DFT results

With r2SCAN, we obtain for SrMgAg<sub>2</sub>Au<sub>4</sub> (R-3m) a nearest neighbours (Mg–Au) of 2.66 Å, a nearest neighbours (Ag–Au) of 2.79 Å and a nearest neighbours (Sr–Au) of 3.21 Å.
With r2SCAN, we obtain for PuSbO<sub>5</sub> (C2/c) a nearest neighbours (Pu–O) of 1.92 Å and a nearest neighbours (Sb–O) of 1.93 Å.
With r2SCAN, we obtain for Ca<sub>2</sub>Rh<sub>2</sub>B (C2/c) a nearest neighbours (Rh–B) of 2.10 Å and a nearest neighbours (Ca–Rh) of 2.83 Å.
With r2SCAN, we obtain for Sc<sub>8</sub>IrSn<sub>2</sub> (C2/m) a nearest neighbours (Sc–Ir) of 2.63 Å and a nearest neighbours (Sc–Sn) of 2.95 Å.
With r2SCAN+rVV10, we obtain for MoH<sub>2</sub>Br<sub>8</sub> (C2/m) a nearest neighbours (H–Br) of 1.45 Å and a nearest neighbours (Mo–Br) of 2.45 Å.
With r2SCAN, we obtain for YTaPt<sub>6</sub> (P4/mmm) a nearest neighbours (Pt–Pt) of 2.77 Å, a nearest neighbours (Ta–Pt) of 2.77 Å and a nearest neighbours (Y–Pt) of 2.85 Å.
Calculations on Cd<sub>6</sub>Si<sub>6</sub>O<sub>17</sub>(OH)<sub>2</sub> (P-1) with r2SCAN yield a nearest neighbours (H–O) of 0.97 Å, a nearest neighbours (Si–O) of 1.60 Å and a nearest neighbours (Cd–O) of 2.26 Å.
Calculations on CoSi<sub>64</sub> (P-43m) with r2SCAN yield a nearest neighbours (Si–Si) of 2.34 Å and a nearest neighbours (Co–Si) of 2.40 Å.
With r2SCAN, we obtain for RhIrAl<sub>4</sub> (C2/m) a nearest neighbours (Al–Al) of 2.60 Å, a nearest neighbours (Ir–Al) of 2.64 Å and a nearest neighbours (Rh–Al) of 2.64 Å.
Calculations on SrMoON<sub>2</sub> (P1) with r2SCAN yield a nearest neighbours (Mo–N) of 1.74 Å, a nearest neighbours (Mo–O) of 1.91 Å and a nearest neighbours (Sr–O) of 2.50 Å.
With r2SCAN, we obtain for MgAgZnAl (F-43m) a nearest neighbours (Ag–Al) of 2.78 Å, a nearest neighbours (Mg–Ag) of 2.78 Å and a nearest neighbours (Mg–Zn) of 2.78 Å.
Calculations on Ag<sub>2</sub>PTeSe<sub>4</sub> (P1) with r2SCAN+rVV10 yield a nearest neighbours (P–Se) of 2.26 Å, a nearest neighbours (Te–Se) of 2.52 Å and a nearest neighbours (Ag–Se) of 2.62 Å.
Calculations on KNp(SO<sub>4</sub>)<sub>2</sub> (P-1) with r2SCAN+U yield a nearest neighbours (S–O) of 1.47 Å, a nearest neighbours (Np–O) of 2.46 Å and a nearest neighbours (K–O) of 2.67 Å.
With r2SCAN+rVV10, we obtain for Rb3Au2TlBi2 (Pm) a nearest neighbours (Au–Bi) of 2.73 Å, a nearest neighbours (Au–Tl) of 3.13 Å, a nearest neighbours (Rb–Au) of 3.46 Å and a nearest neighbours (Rb–Bi) of 3.63 Å.
With r2SCAN, we obtain for BaAu<sub>2</sub>Ga<sub>5</sub> (C2/m) a nearest neighbours (Au–Ga) of 2.51 Å and a nearest neighbours (Ba–Ga) of 3.43 Å.
With r2SCAN, we obtain for Mg<sub>2</sub>Au<sub>4</sub>ZnAl (R-3m) a nearest neighbours (Au–Al) of 2.73 Å, a nearest neighbours (Mg–Au) of 2.75 Å and a nearest neighbours (Au–Zn) of 2.80 Å.
Calculations on TiMo2Cr2 (Cmcm) with r2SCAN yield a nearest neighbours (Mo–Cr) of 2.58 Å and a nearest neighbours (Ti–Cr) of 2.62 Å.
With r2SCAN, we obtain for CoZn2Al6 (P-62m) a nearest neighbours (Co–Al) of 2.43 Å and a nearest neighbours (Zn–Al) of 2.61 Å.
Calculations on ZrPd<sub>8</sub>In<sub>2</sub> (C2/m) with r2SCAN yield a nearest neighbours (Pd–In) of 2.71 Å, a nearest neighbours (Zr–Pd) of 2.76 Å and a nearest neighbours (Pd–Pd) of 2.77 Å.
Calculations on LaIrAs (P63/mmc) with r2SCAN yield a nearest neighbours (Ir–As) of 2.46 Å and a nearest neighbours (La–Ir) of 3.25 Å.
With r2SCAN+rVV10, we obtain for C12H14AgN7O3 (C2/c) a nearest neighbours (C–H) of 1.08 Å, a nearest neighbours (O–N) of 1.24 Å, a nearest neighbours (C–N) of 1.33 Å and a nearest neighbours (Ag–N) of 2.21 Å.
With r2SCAN+rVV10, we obtain for C<sub>15</sub>H<sub>18</sub>Cl<sub>2</sub>O<sub>3</sub> (P-1) a nearest neighbours (H–O) of 0.98 Å, a nearest neighbours (C–H) of 1.08 Å, a nearest neighbours (C–O) of 1.21 Å, a nearest neighbours (C–C) of 1.39 Å and a nearest neighbours (C–Cl) of 1.79 Å.
Calculations on LaGdZn2As2O2 (P4mm) with r2SCAN yield a nearest neighbours (Gd–O) of 2.29 Å, a nearest neighbours (La–O) of 2.38 Å and a nearest neighbours (Zn–As) of 2.55 Å.
Calculations on NbPt6Al (P4/mmm) with r2SCAN yield a nearest neighbours (Nb–Pt) of 2.78 Å, a nearest neighbours (Pt–Al) of 2.78 Å and a nearest neighbours (Pt–Pt) of 2.78 Å.